r2SCAN predicts that Ta segregant at the Σ3 (112)[1-10] STGB in bcc Mo (substituting for Mo 1.4 Å from the boundary plane, one solute atom per 0.73 nm²) (remark: this method missed its lab check) has a ΔE_seg (bulk Mo substitutional reference, negative = exothermic segregation) of 0.16 eV.